Simulation summary

crystal  system  functional  distance from the Ru atom to its nearest neighbour, P (charge +1) [Å]  displacement of the Ru atom from the lattice site (charge +1) [Å]  distance from the Ru atom to its nearest neighbour, P (charge 0) [Å]  displacement of the Ru atom from the lattice site (charge 0) [Å]  distance from the Ru atom to its nearest neighbour, P (charge -1) [Å]  displacement of the Ru atom from the lattice site (charge -1) [Å]
gallium phosphide (GaP)  ruthenium-for-gallium substitution (Ru_Ga)  r2SCAN  2.29  0.05  2.29  0.06  2.26  0.23